First-principles data

## orthorhombic calcium aluminum antimonide (Ca5Al2Sb6) (Pbam)
a fit to the RPA's screening (on r2SCAN's bands) results
inverse range of the screening: 1.16 Å⁻¹

## tetragonal cerium indium germanide (Ce2InGe2) (P4/mbm)
r2SCAN results
remark: the magnetic order is undecided
largest atomic moment: 0.93 μB
magnetisation: 0.00 T
size of the spin polarisation at Fermi level: 0.00 %
lead of parallel spins over the best other order: -3 meV per magnetic atom

## tetragonal silver indium aluminum sulfide (Ag7InAl8S16) (I-4)
r2SCAN results
calculated band gap: 0.7 eV

## YSbSe3 (Pnma)
r2SCAN+D4 results
density: 5.69 g/cm³
energy above competing phases: 60 meV/atom

## Nb4AlC3 MAX phase
r2SCAN results
elongation of the equilibrium shape: 1.17
flatness of the equilibrium shape: 1
share of the equilibrium shape on its main form of face: 45 %
mean surface energy of the equilibrium shape: 2.31 J/m²
formation energy of a 5 nm particle: -0.409 eV per atom
sphericity of the equilibrium shape: 0.93

## MgCu2-type lanthanum dialuminide, (311) surface
r2SCAN+rVV10 results
surface energy: 1.3 J/m2

## tetragonal sodium strontium copper oxide (NaSr7Cu8O16) (I4/mmm)
r2SCAN+U results
energy of formation: -1.8 eV/atom

## orthorhombic EuSi (europium monosilicide) (Cmcm)
r2SCAN results
net moment: 3.6 μB/atom

## tetragonal InO (indium monoxide) (I4/mmm)
r2SCAN results
volume: 18 Å³/atom

## TlSrPS4 (Pnma)
r2SCAN results
net moment: 0.0 μB/atom

## orthorhombic KCd(OCN)3 (Pnma)
r2SCAN+rVV10 results
volume: 15 Å³/atom

## orthorhombic Li-Ag compound Li9Ag4 (Fmm2)
r2SCAN results
shear modulus: 15 GPa
Young's modulus: 38 GPa